Calculated properties

Task: estimate the r2SCAN result for Au<sub>3</sub>SnBiSb (Cmcm) (remark: doubtful: the cell and its end members may not have kept one structure).
Answer: Au<sub>3</sub>SnSb<sub>2</sub>–Au<sub>3</sub>SnBi<sub>2</sub> mixing energy (I4/mmm endmembers as reference) 5.523 meV per atom